Calculations on VSbO4 (vanadium antimonate) [P2_1/c] with r2SCAN meta-GGA yield an elastic stiffness constant C44 of 144 GPa, an elastic stiffness constant C55 of 112 GPa, an elastic stiffness constant C66 of 182 GPa, an elastic stiffness constant C15 of 37.6 GPa, an elastic stiffness constant C25 of -22.6 GPa and an elastic stiffness constant C35 of 35.2 GPa. With r2SCAN meta-GGA, we obtain for CsSO3F (cesium fluorosulfate) [P2_1/c] an elastic stiffness constant C44 of 6.6 GPa, an elastic stiffness constant C55 of 7.4 GPa, an elastic stiffness constant C66 of 8.2 GPa, an elastic stiffness constant C15 of 0.2 GPa, an elastic stiffness constant C25 of -0.7 GPa and an elastic stiffness constant C35 of -3.2 GPa.